low-density non-crystalline InGaZnO4 (mass density 5.53 g/cm³), H atom (neighbours In at 1.80 Å (which has 4 O), In at 2.04 Å (3 O); nearest O at 2.82 and 2.86 Å) at an O vacancy holding one H (charge 0; as H on metal; the missing O was bonded to 4 In; nearest metals In at 2.2 Å, In at 2.3 Å, In at 2.6 Å, In at 2.7 Å and Ga at 3.6 Å)
functional: r2SCAN meta-GGA
remark: a learned potential made the glass; this form is never the stable one in HSE06
s-orbital spin population in the atom's PAW sphere: 0.006 electrons

amorphous In-Ga oxide (In:Ga = 1:2), O atom (neighbours Ga at 1.86 Å (which has 4 O), Ga at 1.88 Å (3 O), Ga at 2.00 Å (5 O); 3.51 Å from the defect) at an O vacancy holding one H (charge 0; as H on metal; the missing O was bonded to 2 In and 2 Ga; nearest metals Ga at 1.8 Å, In at 2.0 Å, In at 2.3 Å, Ga at 2.5 Å and Ga at 3.7 Å)
functional: r2SCAN meta-GGA
remark: a learned potential made the glass; it may ionize in a larger cell; this form is never the stable one in HSE06
s-orbital spin population in the atom's PAW sphere: 0.005 electrons
p contribution to the atom's net spin in its projector augmented-wave (PAW) sphere: 0.049 electrons

amorphous In-Ga-Zn-O (In:Ga:Zn = 2:3:1), Ga atom (neighbours O at 1.80, 1.89 and 1.89 Å; nearest metal In at 2.85 Å; 2.37 Å from the defect) with the most spin in its sphere at an O vacancy holding one H (charge 0; as H on metal; the missing O was bonded to 2 In, 1 Ga and 1 Zn; nearest metals In at 2.0 Å, Zn at 2.2 Å, Ga at 2.4 Å, In at 2.9 Å and Ga at 3.5 Å)
functional: LAK on r2SCAN geometries
remark: a learned potential made the glass; it may ionize in a larger cell; this form is never the stable one in HSE06
s-orbital spin population in the atom's PAW sphere: 0.085 electrons
p contribution to the atom's net spin in its projector augmented-wave (PAW) sphere: 0.101 electrons
on-site d spin population (PAW sphere): 0.014 electrons

amorphous gallium-zinc oxide (2:1 Ga:Zn), O atom (neighbours Ga at 1.84 Å (which has 4 O), Ga at 1.87 Å (4 O), Zn at 1.99 Å (3 O); 3.4 Å from the defect) at an O vacancy (charge +1; the missing O was bonded to 2 Ga and 2 Zn; nearest metals Zn at 1.8 Å, Zn at 1.8 Å, Ga at 2.1 Å, Ga at 2.4 Å and Ga at 3.5 Å)
functional: HSE06 on r2SCAN geometries
remark: a learned potential made the glass; this form is never the stable one in HSE06
s-orbital spin population in the atom's PAW sphere: 0.005 electrons
p contribution to the atom's net spin in its projector augmented-wave (PAW) sphere: 0.034 electrons